Task: estimate the rev-vdW-DF2 result for NH2 adsorbed on the Ru(0001) surface with 2.5 preadsorbed acetylacetonate ligands per nm² (1.59 nm² cell, acac: acetylacetonate).
Answer: shortest interfacial N–Ru bond, adsorbate N to surface Ru 2.12 angstrom and r(N–H) within the adsorbate 1.03 angstrom